{"compound": "NdSF (001) on top of Si (110), fit 3", "method": "r2SCAN+rVV10 with HSE06 band edges", "remark": "4f levels left out", "valence band discontinuity ΔEv (positive if higher in NdSF) [eV]": -2.13, "conduction band discontinuity ΔEc (positive if higher in NdSF) [eV]": -1.19}
{"compound": "cubic CdSe (110) on top of MoSe₂ (0001), fit 2", "method": "r2SCAN+rVV10 with HSE06 band edges", "valence band discontinuity ΔEv (positive if higher in CdSe) [eV]": -0.671, "conduction band discontinuity ΔEc (positive if higher in CdSe) [eV]": -0.682}
{"compound": "P42/mnm MgSb2O6(100) on Pm-3m BaSnO3(100)", "method": "r2SCAN+rVV10 with HSE06 band edges", "valence band discontinuity ΔEv (positive if higher in MgSb₂O₆) [eV]": -0.540, "conduction band discontinuity ΔEc (positive if higher in MgSb₂O₆) [eV]": 0.148}
{"compound": "CuBS₂ (110) on top of XeF₃ (101̄)", "method": "r2SCAN+rVV10 with HSE06 band edges", "valence band discontinuity ΔEv (positive if higher in CuBS₂) [eV]": 2.00, "conduction band discontinuity ΔEc (positive if higher in CuBS₂) [eV]": 0.501}
{"compound": "Ge₂Sb₂Te₅ (0001) on top of Au₂O₃ (010), fit 2", "method": "r2SCAN+rVV10 with HSE06 band edges", "valence band discontinuity ΔEv (positive if higher in Ge₂Sb₂Te₅) [eV]": 1.06, "conduction band discontinuity ΔEc (positive if higher in Ge₂Sb₂Te₅) [eV]": -1.10}
{"compound": "RbErS₂ (101̄4) on top of Ge (110)", "method": "r2SCAN+rVV10 with HSE06 band edges", "remark": "4f levels left out", "valence band discontinuity ΔEv (positive if higher in RbErS₂) [eV]": -2.02, "conduction band discontinuity ΔEc (positive if higher in RbErS₂) [eV]": 0.471}
{"compound": "BeO (101̄0) on top of InP (100)", "method": "r2SCAN+rVV10 with HSE06 band edges", "valence band discontinuity ΔEv (positive if higher in BeO) [eV]": -3.51, "conduction band discontinuity ΔEc (positive if higher in BeO) [eV]": 4.70}
{"compound": "InGaP₂ (112) [zincblende (110)] on top of LaFeO₃ (100)", "method": "r2SCAN+rVV10 with HSE06 band edges", "valence band discontinuity ΔEv (positive if higher in InGaP₂) [eV]": 2.36, "conduction band discontinuity ΔEc (positive if higher in InGaP₂) [eV]": 0.482}
{"compound": "Ca₄Sb₂O (001) on top of AgGaTe₂ (101)", "method": "r2SCAN+rVV10 with HSE06 band edges", "valence band discontinuity ΔEv (positive if higher in Ca₄Sb₂O) [eV]": 0.505, "conduction band discontinuity ΔEc (positive if higher in Ca₄Sb₂O) [eV]": 0.810}
{"compound": "TiS₃ (001) on top of ZnTe (110)", "method": "r2SCAN+rVV10 with HSE06 band edges", "valence band discontinuity ΔEv (positive if higher in TiS₃) [eV]": -0.519, "conduction band discontinuity ΔEc (positive if higher in TiS₃) [eV]": -1.47}
{"compound": "CaZrO₃ (100) on top of BiFeO₃ (112̄0)", "method": "r2SCAN+rVV10 with HSE06 band edges", "valence band discontinuity ΔEv (positive if higher in CaZrO₃) [eV]": -1.08, "conduction band discontinuity ΔEc (positive if higher in CaZrO₃) [eV]": 1.18}
{"compound": "Si (111) on top of Ta₃N₅ (001)", "method": "r2SCAN+rVV10 with HSE06 band edges", "valence band discontinuity ΔEv (positive if higher in Si) [eV]": 1.14, "conduction band discontinuity ΔEc (positive if higher in Si) [eV]": 0.0161}